BaAgAu [P-6m2]
functional: r²SCAN
Im ε_inter at ħω = 0.5 eV: 28
Im ε_inter at ħω = 0.75 eV: 27
Im ε_inter at ħω = 1 eV: 13
Im ε_inter at ħω = 1.25 eV: 13
Im ε_inter at ħω = 1.5 eV: 16
Im ε_inter at ħω = 2 eV: 14

Ni2Ir [I4/mmm]
functional: r²SCAN
ħω_p: 6.67 eV
√⟨v_F²⟩: 4.54 ×10⁵ m/s
ρ0λ product: 5.69 ×10⁻¹⁶ Ω m²
lowest plasma frequency ωp: 4.95 eV
ħω_p (max): 7.38 eV
ρ0λ along the best axis: 4.66 ×10⁻¹⁶ Ω m²

CuCoF7 [Imma]
functional: r2SCAN+U
max. atomic-sphere spin moment ms: 2.29 μB
mean spin splitting ⟨ΔEs⟩ of the filled bands (topmost 1 eV): 0.033 eV
mean spin splitting ⟨ΔEs⟩ of the empty bands (lowest 1 eV): 0.061 eV
energy change from the most favourable altermagnetic order to the most favourable competing order: 1.6 meV per magnetic atom

Cs2PbFeCl6 [Immm]
functional: r2SCAN+U+rVV10
E_hull: 15 meV/atom
ρ: 4.13 g/cm^3
E_form (SOC): -1.705 eV atom⁻¹

RhIr6Pt [P4/mmm]
functional: r²SCAN
principal component of the electric field gradient at the rhodium site: -0.59 ×10²¹ V/m²
asymmetry parameter η of the Rh EFG tensor: 0.00

K3Ba2RuO6 [C2/m]
functional: r²SCAN
NN Ru–O separation: 2.01 Å
NN K–O separation: 2.62 Å
NN Ba–O separation: 2.63 Å

Zr2NiGa3 [Cm]
functional: r²SCAN
Im ε_inter at ħω = 0.5 eV: 57
Im ε_inter at ħω = 0.75 eV: 39
Im ε_inter at ħω = 1 eV: 31
Im ε_inter at ħω = 1.25 eV: 22
Im ε_inter at ħω = 1.5 eV: 21
Im ε_inter at ħω = 2 eV: 17

Rb3FeCl5 [I422]
functional: r2SCAN+U+rVV10
principal component of the electric field gradient at the iron site: 19.9 ×10²¹ V/m²
asymmetry parameter η of the Fe EFG tensor: 0.14

Cs3YSb2 [Ibam]
functional: r2SCAN+rVV10
mean atoms-in-molecules (AIM) basin volume for Cs: 44.4 Å^3
mean atoms-in-molecules (AIM) basin volume for Y: 19.8 Å^3
mean atoms-in-molecules (AIM) basin volume for Sb: 65.8 Å^3

YPtAgAu [F-43m]
functional: r²SCAN
real permittivity ε′ at 633 nm: -10
imaginary part of the dielectric constant at a wavelength of 633 nm: 6.0

Ba3Ir2Zn7 [I4/mmm], 193Ir Mössbauer parameters
functional: r²SCAN
isomeric shift of iridium referred to Ir metal: 0.50 mm/s

YTaRh2Sb2 [Pmn21]
functional: HSE06
computed smallest valence-to-conduction band separation at the same k-point: 1.39 eV
bandgap calculated with spin–orbit coupling (SOC): 1.17 eV
computed direct gap Eg,dir with spin-orbit coupling included: 1.38 eV

C4H20MnN4O18V6 [P-1]
functional: r2SCAN+U+rVV10 shifted to the HSE06 gap
index of refraction at 8° to the a-axis for a wavelength of 589 nm: 1.93
index of refraction at 36° to the b-axis for a wavelength of 589 nm: 2.02
principal index of refraction at λ = 589 nm with vibration direction 41° from c: 2.09

NaMgNpCl6 [P-31c]
functional: r2SCAN+rVV10
average volume per atom: 26.0 Å3/atom

BaPd3In2 [P6/mmm]
functional: r²SCAN
K0: 87 GPa

CsLiPtCl6 [P312]
functional: r2SCAN+rVV10
hole effective mass mh* in the (001) plane: 9.8 m₀
mh* along c: 14 m₀

Y2CuTiS5 [Cmc2_1]
functional: r²SCAN
electron effective mass me* along the a direction: 3.2 m₀
me* along c: 7.1 m₀
electron effective mass along [010]: 14 m₀

cesium hydrogen selenate [P2_1/c]
functional: r2SCAN shifted to the HSE06 gap
principal index of refraction at λ = 589 nm with vibration direction 49° from c: 1.59
refractive index along the b axis at 589 nm: 1.63
index of refraction at 27° to the a-axis for a wavelength of 589 nm: 1.63

MgCr2SnSe6 [R3]
functional: r²SCAN
elastic stiffness constant C11: 123 GPa
elastic stiffness constant C12: 49.1 GPa
elastic stiffness constant C13: 47.9 GPa
elastic stiffness constant C33: 109 GPa
elastic stiffness constant C44: 42.2 GPa
elastic stiffness constant C14: -5.7 GPa

Zr6PdP2 [P-62m]
functional: r²SCAN
principal component of the electric field gradient at the phosphorus site: 0.27 ×10²¹ V/m²
asymmetry parameter η of the P EFG tensor: 0.00

LaNi4Cu [Cmmm]
functional: r²SCAN
ħω_p: 3.62 eV
√⟨v_F²⟩: 3.12 ×10⁵ m/s
ρ0λ product: 13.2 ×10⁻¹⁶ Ω m²
lowest plasma frequency ωp: 3.01 eV
ħω_p (max): 4.11 eV
ρ0λ along the best axis: 10.9 ×10⁻¹⁶ Ω m²

Pb5SnCl12 [C2/m]
functional: r2SCAN+rVV10
mean atoms-in-molecules (AIM) basin volume for Pb: 24.7 Å^3
mean atoms-in-molecules (AIM) basin volume for Sn: 22.6 Å^3
mean atoms-in-molecules (AIM) basin volume for Cl: 32.2 Å^3

Mn3Rh [Immm]
functional: r²SCAN
density of states at the Fermi level: 0.54 per eV per atom

ScTl [P4/mmm]
functional: r²SCAN
DOS at EF with SOC: 0.58 per eV per atom

BeNiPdO4 [Imma]
functional: r2SCAN+U shifted to the HSE06 gap
computed absorption onset energy minus bandgap: 0.77 eV
energy at which direct absorption first reaches 10 per micrometre: 2.93 eV
α_dir(589 nm): 0.17 per μm
ideal PCE at 0.5 μm absorber thickness (direct transitions only): 11.3 %

RhTeCl [C2/m]
functional: r2SCAN+rVV10
bulk-to-shear modulus ratio: 1.87
longitudinal speed of sound: 3.11 km s⁻¹
transverse speed of sound: 1.74 km s⁻¹
average speed of sound: 1.93 km s⁻¹
Debye temperature (ΘD): 202 K
κ_min: 0.45 W/m-K

Sr3Pt8Au [R3m]
functional: r²SCAN
mean atoms-in-molecules (AIM) basin volume for Sr: 16.1 Å^3
mean atoms-in-molecules (AIM) basin volume for Pt: 20.0 Å^3
mean atoms-in-molecules (AIM) basin volume for Au: 21.5 Å^3

Na2Sm2PaS6 [C2/m]
functional: r2SCAN+rVV10
net magnetic moment excluding 4f moments: 1 μB per formula unit
magnetization excluding 4f moments: 0.042 T

Pt2TiSn [Cmcm]
functional: r²SCAN
formation energy per atom: -0.77 eV atom⁻¹

Ti12PtIn3 [P4/mmm]
functional: r²SCAN
ħω_p: 2.09 eV
√⟨v_F²⟩: 2.51 ×10⁵ m/s
ρ0λ product: 30.0 ×10⁻¹⁶ Ω m²
lowest plasma frequency ωp: 1.37 eV
ħω_p (max): 2.38 eV
ρ0λ along the best axis: 23.6 ×10⁻¹⁶ Ω m²

C4H10ClNO3 [P2_1]
functional: r2SCAN+rVV10
principal component of the electric field gradient at the nitrogen site: 2.62 ×10²¹ V/m²
asymmetry parameter η of the N EFG tensor: 0.10
size of the N NMR quadrupolar coupling CQ: 1.29 MHz
highest zero-field quadrupole resonance frequency of the N nuclei: 1.00 MHz
principal component of the electric field gradient at the chlorine site: 1.12 ×10²¹ V/m²
asymmetry parameter η of the Cl EFG tensor: 0.30

magnesium antimonide [Fdd2]
functional: r2SCAN+rVV10
mean atoms-in-molecules (AIM) basin volume for Mg: 8.5 Å^3
mean atoms-in-molecules (AIM) basin volume for Sb: 58.6 Å^3